formula & case & method & remark & ΔE‡ (relative to the separated gas molecule and glass) [eV] \\
\hline
amorphous Na2Si2O5 & reaction Si-O + HF → Si-F + H-O of one molecule with one Si-O bond, at one 1.67 Å bond picked as typical, with the attacked Si bonded to 4 O, and the leaving O to 2 Si at an angle of 128° to the bond & r2SCAN+rVV10 & barely checked against measurements; a learned potential made the glass; other bonds change too; probably about 0.2 eV too low, to judge by coupled cluster on molecules; the search is unsure in glasses with a metal; the highest of 2 saddles & 0.55 \\
hydrogenated amorphous silicon carbonitride (a-SiCN:H, 21 at.% H, Si₄₆N₃₂C₂₆H₂₈ cell) & reaction Si-H + HCl → Si-Cl + H2 of one molecule with one Si-H bond, minimum encountered when sampling such bonds & r2SCAN+rVV10 & barely checked against measurements; the glass is a bond-switching model; this glass's gap and easiest reactions may be those of defects; probably about 0.2 eV too low, to judge by coupled cluster on molecules & 0.75 \\